IrO₄Rb₄(010) slab in C2/m, #12, 12.9 Å film; DFT-HSE06 (remark: doubtful: two programs disagree under PBEsol); theoretical band gap 1.70 eV
Au₈Ga₂Sb in C2/m, #12; DFT-r2SCAN; theoretical band gap 0.00 eV
ordered In₀.₆Ga₀.₄As in C2, #5; mBEEF; theoretical band gap 0.28 eV
Co₂Ge₂ScZn(112̄0) slab in P3̄m1, #164, 7.9 Å film; DFT-r2SCAN; theoretical band gap 0.00 eV
RbKCdSi in Amm2; DFT-HSE06; theoretical band gap 0.49 eV
YPt2Pd3 in R-3m; DFT-HSE06; theoretical band gap 0.00 eV
In2AlAs3 in Cmc21, (110) surface, 12.4 Å film; DFT-r2SCAN; theoretical band gap 1.46 eV
In3Al2N2P3 in R3m, (11-20) surface, 3.8 Å film; HSE12; theoretical band gap 3.10 eV
GePt₂SrZn, (100)-oriented film, about 9 Å thick (on the ordered crystal's own axes); BEEF-vdW; theoretical band gap 0.00 eV
B₄CaNb(112̄0) slab in P6/mmm, #191, 9.3 Å film; r2SCAN+D3(BJ); theoretical band gap 0.00 eV
Ag₂Ca₂Ge₂La(112̄0) slab in R3̄m, #166, 11.4 Å film; vdW-DF3-opt2; theoretical band gap 0.00 eV
ScZr2Au6 in C2/m, (010) surface, 7.7 Å film; DFT-HSE06; theoretical band gap 0.00 eV
AgCuMnS₄Si in I4̄, #82; DD-r2SCANH; theoretical band gap 2.63 eV
BaCu₂PbTe₄ in Imma, #74; DFT-HSE06; theoretical band gap 0.00 eV
Au₄InSc₅ in P4/mmm, #123; HISS; theoretical band gap 0.00 eV
MgPb₆S₇(001) slab in C2/m, #12, 9.1 Å film; DFT (LDA); theoretical band gap 1.15 eV